Calculated properties

Q: What does r²SCAN+rVV10 give for rhombohedral ordered GaSe0.5S0.5 (R3m)?
A: The magnetic moment is 0.0 μB per atom.

Task: estimate the r²SCANh result for tetragonal Sc10Se19 (P42/n).
Answer: formation energy -1.6 eV per atom

Task: estimate the DFT-r2SCAN result for tetragonal Ir4YB4 (P42/nmc).
Answer: volume 12 Å³ per atom

Task: estimate the DFT-r2SCAN result for the (111) surface of La4AuGe3 (Pmm2).
Answer: adsorption energy of whole NH3 in r2SCAN -0.84 eV

Q: What does r²SCANh give for NbGe32Si31 (P-43m)?
A: The theoretical band gap is 0.8 eV.

Task: estimate the DFT-r2SCAN result for Gd3FeO6 (Cmc21).
Answer: shear modulus 60 GPa and Young's modulus 158 GPa

Task: estimate the DFT-r2SCAN result for the (01-12) surface of SrGaSiH (P3m1) (remark: may be polar).
Answer: surface energy 0.9 J/m²

Task: estimate the DFT-r2SCAN result for eta2-AlCu (31-3) (remark: on (31−3), next to Al and Cu).
Answer: energy of NH3's fragments side by side in r2SCAN -1.19 eV

Task: estimate the r²SCAN+rVV10 result for tetragonal Ga2AgPSe2 (I-4m2).
Answer: density 5.26 g/cm³, energy above competing phases 24 meV/atom and cohesive energy 3.52 eV/atom

Q: What does r²SCAN+rVV10 give for tetragonal FeDyB (P4/nmm)?
A: The density is 8.18 g/cm³, the energy above competing phases is 27 meV/atom and the states at Fermi level is 0.56 per eV per atom.

Task: estimate the DFT-r2SCAN result for monoclinic BeZnGe2N4 (100) (Pc).
Answer: surface energy 1.9 J/m²

Q: What does r²SCAN+rVV10, at 300 K with vibrations give for Sc5Se7 (P-1)?
A: The volume at 300 K with vibrations by r2SCAN is 23.32 Å³ per atom.